Calculated properties

r2SCAN+rVV10 gives the etch step (*O)SiF3 + HF(g) + H2O(g) → *OH + H2O(g) + SiF4(g) (HF breaking the last Si-O back bond, with H2O as the proton's relay; once the site has reacted with 1 HF) on a-SiO$_2$ (4.1 F/nm²) (Si site, reactant r(Si-F) = 1.56, 1.57, 1.57 Å and r(Si-O) = 1.61 Å, rupture of the 1.61 Å bond, A$_{cell}$ = 1.45 nm²) (remark: one edge is a state of the slab's back; one patch of a glass that a learned potential made; one site of one small amorphous model; the surface is metastable, as it has a lower form) a theoretical gap of the thin slab with its surface states (before the step) of 6.46 eV and a theoretical gap of the thin slab with its surface states (after the step, with any gaseous product gone) of 6.42 eV.